Formula, Case, Theory, Remark, Passivation reaction energy (negative if exothermic) exchanging atoms with orthorhombic S8 and grey As (Fermi level at mid-gap of In0.5Ga0.5As) [eV]
As dangling bond (backed by two Ga and one In) with S in place of the As near the interface of Al2O3 on In0.5Ga0.5As(110), "0.6 Å into the In0.5Ga0.5As from interface 1, the upper (110) face of In0.5Ga0.5As against Al2O3", r²SCAN, one site in one model; the defect moves or rebonds away from this site; not checked against measurements, -0.61